Task: estimate the optB86b-vdW on r2SCAN geometries result for a W-on-Ta substitution in hexagonal tantalum nitride TaN (space group P$\bar{6}$2m, #189) (lowest-energy inequivalent site) (remark: not checked against measurements; may not be converged with the cell's size).
Answer: solution energy (against bulk W and bulk Ta) 1.83 eV

Q: What does ωB97M-V/SMD//B3LYP-D4 with 12 explicit outer waters and a learned potential's vibrations give for the aqueous conversion of [Ba(C2H6O7P2)(H2O)7] (capped square antiprismatic, singlet, ligand bound by 2 phosphoryl O, protonated at alcohol O and phosphoryl O ×2) to [Ba(C2H6O7P2)(H2O)5] (dodecahedral, singlet, ligand bound by 1 alcohol OH and 2 phosphoryl O, protonated at coordinated alcohol O and phosphoryl O ×2) (balanced by liquid water; ligand, in any protonation state: 1-hydroxyethane-1,1-diphosphonate) (remark: not checked against measurements; unsure by about 10 kJ/mol)?
A: The standard Gibbs energy change at 25 °C is 32.0 kJ/mol.